| formula | system | functional | remark | segregation energy from the fifth atomic layer to the top atomic layer (a covered site) (negative if favourable) [eV] | segregation energy from the fifth atomic layer to the top atomic layer (a threefold site) (negative if favourable) [eV] | fifth-to-third atomic layer segregation energy ΔE_seg (negative when energetically favored) [eV] |
|---|---|---|---|---|---|---|
| GaN (0001) face covered with adsorbed hydrogen | neutral Sc atom on Ga's site, 0.75 ML H coverage, 1.05 nm² surface cell | ωB97M-V//r2SCAN+rVV10 | r2SCAN+rVV10 missed its lab check | 0.71 | -0.31 | 0.05 |
| H-covered GaN(0001) | neutral In atom on Ga's site, H on three top atoms in four, 1.05 nm² cell | rev-vdW-DF2//r2SCAN+rVV10 | r2SCAN+rVV10 missed its lab check | -0.42 | -0.18 | -0.01 |
| GaN (000-1) face covered with adsorbed hydrogen | neutral C atom on N's site, 0.75 ML H coverage, 1.05 nm² surface cell | RPBE//r2SCAN+rVV10 | r2SCAN+rVV10 missed its lab check; the polar slab has an unscreened field | -0.28 | -0.42 | -0.15 |